Calculated properties

[CCSD(T)//ωB97X-D3(BJ)] vapor-phase Pd(OH) splitting into one palladium atom and OH (remark: not checked against measurements): bond dissociation energy at 0 K = 2.34 eV
[PBE0-D3(BJ)//ωB97X-D3(BJ)] Cl atom loss from gaseous Ga(SiCl3)Cl2 to form Ga(SiCl3)Cl (remark: not checked against measurements): bond dissociation energy at 0 K = 4.13 eV
[r²SCAN-D4//ωB97X-D3(BJ)] bond scission in a free TiO(OH) molecule to form TiO and OH (remark: not checked against measurements): bond dissociation energy at 0 K = 4.54 eV
[B2GP-PLYP-D3(BJ)//ωB97X-D3(BJ)] the gas-phase dissociation Me2SO2 → CH3SO2 + CH3, parent molecule: dimethyl sulfone (remark: not checked against measurements): bond dissociation energy at 0 K = 2.90 eV
[ωB97M-V//ωB97X-D3(BJ)] gas-phase dissociation ZrCl3(OiPr) → ZrCl2(OiPr) + Cl (remark: not checked against measurements): bond dissociation energy at 0 K = 5.00 eV
[PBE0-D3(BJ)//ωB97X-D3(BJ)] Cl atom loss from gaseous GeCl3(OAc) to form GeCl2(OAc) (remark: not checked against measurements): bond dissociation energy at 0 K = 3.70 eV
[CCSD(T)//ωB97X-D3(BJ)] F atom loss from gaseous WF3Cl to form WF2Cl (remark: not checked against measurements; a ground state's spin is unsure): bond dissociation energy at 0 K = 5.14 eV
[B2GP-PLYP-D3(BJ)//ωB97X-D3(BJ)] H atom loss from gaseous AlH2(OH) to form AlH(OH) (remark: not checked against measurements): bond dissociation energy at 0 K = 3.51 eV
[r²SCAN-D4//ωB97X-D3(BJ)] gas-phase dissociation Zn(Me-amd)2 → Zn(Me-amd) + Me-amd, Me-amd: N,N'-dimethylacetamidinato (remark: not checked against measurements): bond dissociation energy at 0 K = 3.49 eV
[r²SCAN-D4//ωB97X-D3(BJ)] gas-phase dissociation Al(NMe2)3 → Al(NMe2)2 + NMe2 (remark: not checked against measurements): bond dissociation energy at 0 K = 3.63 eV
[r²SCAN-D4//ωB97X-D3(BJ)] O atom loss from gaseous AsOBr2 to form AsBr2 (remark: not checked against measurements): bond dissociation energy at 0 K = 3.56 eV
[r²SCAN-D4//ωB97X-D3(BJ)] gas-phase dissociation ZnMe(hmds) → Zn(hmds) + CH3, hmds: bis(trimethylsilyl)amido (remark: not checked against measurements): bond dissociation energy at 0 K = 3.07 eV
[CCSD(T)//ωB97X-D3(BJ)] gas-phase dissociation Te(NH2)(NEtMe) → Te(NH2) + NEtMe (remark: not checked against measurements): bond dissociation energy at 0 K = 1.91 eV
[CCSD(T)//ωB97X-D3(BJ)] gas-phase dissociation GaCl2(SMe) → GaCl2 + SMe (remark: not checked against measurements): bond dissociation energy at 0 K = 3.34 eV
[B2GP-PLYP-D3(BJ)//ωB97X-D3(BJ)] the gas-phase dissociation MoOF2 → MoF2 + O (remark: not checked against measurements): bond dissociation energy at 0 K = 6.94 eV
[CCSD(T)//ωB97X-D3(BJ)] Cl atom loss from gaseous HfCl2(NH3) to form HfCl(NH3) (remark: not checked against measurements): bond dissociation energy at 0 K = 4.87 eV